CHGNet 0.3.0 (machine-learned potential) predicts that V₈AlGe₂(001) (#12) (11.2 Å thick film) has a surface energy of 1.9 J m⁻².

GGA-PBEsol gives SrCa₃AgPd₃ (#25) a N(E) within ~0.4 eV of E_F of 0.366 states/eV per atom.

GGA-PBEsol gives TaTi7Si7Ge (Pm) an a of 4.235 Å, a cell length b of 3.606 Å and a unit-cell parameter c of 15.14 Å.

GGA-PBEsol gives a (0001) film of TaRh3 (about 11 Å thick, with Co for the outermost Rh) a N(E) within ~0.2 eV of E_F of 0.960 states/eV per atom, a spin polarization ratio near the Fermi energy of -45.31 % and a largest on-site spin moment of 1.360 μB.

HSE gives SrAc₂S₂H₄(100) (#139) (6.2 Å thick film) a height difference between the highest and lowest nuclei in the film of 5.290 Å and a minimum nearest-neighbour distance of 2.424 Å.

SOGGA gives RhPt₂Pd₈(001) (#12) (11.8 Å thick film) (remark: doubtful: it includes the strain energy of another functional's geometry) a surface energy of 2.4 J m⁻².

GGA-PBEsol predicts that Zn substituting for In in Zr2PdCu3In2 (P-4m2) (1 in 8) has a substitutional energy of 0.2 eV.

TM gives a thin film exposing the (10-10) face of MgCd₃Zn₂S₆ (film thickness ca. 12 Å, Miller–Bravais indices {11-20} in the underlying hexagonal lattice) an ionisation energy of 6.2 eV.

PET-MAD-S 1.6 (machine-learned potential) predicts that Y on a lattice site in protactinium (#139) (substitution level 1/32) has a substitutional energy of -0.3 eV.

r2SCAN+D3(BJ) predicts that a neutral Ga-on-Ge antisite in GaGeSe (R-3m) (24-atom cell) has a mean radial shift ⟨Δr⟩ of the defect's first neighbours (negative if inward) of 0.014 Å and a maximum host-atom displacement Δr_max of 0.088 Å.

LDA predicts that a Zr-on-Bi substitution (site 1 of 3) in Sc₂Bi₃SbTe₉ (#8) (16.7% Zr doping) (remark: doubtful) has a cell spin magnetic moment of 0.002 μB and a largest on-site spin moment of 0.000 μB.

GGA-PBEsol gives Nb₂TeS₂ (#8) an average distance between Te and its 4 nearest neighbours of 2.842 Å and an average distance between S and its 4 nearest neighbours of 2.540 Å.

rVV10 gives a sheet of SbTeCl (P3m1) (1 layer) (remark: doubtful) an electron affinity (EA) of 5.4 eV.

PBEsol+DMFT predicts that Fe₂Pd₇ (#69) has a largest long-lived d-shell local moment in the paramagnetic state of 3.028 μB and a maximum instantaneous local moment of a d shell of 3.133 μB.

GGA-PBEsol predicts that Cu3Sn2Bi (P63/mmc) has a lowest optical phonon frequency at Γ (imaginary shown as negative) of 40.62 cm⁻¹.

r2SCAN+rVV10 predicts that an Al-on-Fe substitution (site 1 of 2) in iron(II,III) oxide (#38) (substitution level 1/18) has a N(E) within ~0.4 eV of E_F of 0.251 states/eV per atom, a spin polarization ratio near the Fermi energy of -13.72 %, a cell spin magnetic moment of 4.928 μB and a largest on-site spin moment of 3.823 μB.

optPBE-vdW gives the (10-10) surface of YbFe2 (P63/mmc) (4.3 Å film) a work function φ of 3.1 eV.

HSE03 gives Pd₄Au₅(100) (#139) (17.0 Å thick film) a N(E) within ~0.2 eV of E_F of 0.344 states/eV per atom.

r²SCAN predicts that a Pd-on-Fe substitution (site 4 of 4) in Fe₁₃Ge₃ (#221) (7.69% Pd doping) has an a of 5.813 Å, an average distance from the dopant site to its 8 nearest neighbors of 2.576 Å and a relative variation of the volume per atom of 2.133 %.

rev-vdW-DF2 gives a Hg-on-Ga substitution (site 1 of 3) in InGa₃Te₃Se (#156) (substitution level 1/12) (remark: doubtful) a substitutional energy of 1.0 eV.

PET-MAD-S 1.6 (machine-learned potential) predicts that TaW₃Mo₈ (#71) (remark: without LO-TO splitting) has a highest phonon wavenumber at q = 0 (without LO–TO splitting) of 235 cm⁻¹.

LDA gives HfTaZr (#156) a N(E) within ~0.4 eV of E_F of 1.344 states/eV per atom.

PET-OMat-S (machine-learned potential) predicts that TaCu₂ (#191) has a volume of 14 Å3/atom.

r2SCAN+rVV10 gives a Nb-on-Fe substitution in Fe₃Ge (#221) (substitution level 1/24) a N(E) within ~0.4 eV of E_F of 0.445 states/eV per atom, a spin polarization ratio near the Fermi energy of -10.21 %, a cell spin magnetic moment of 59.85 μB and a largest on-site spin moment of 2.830 μB.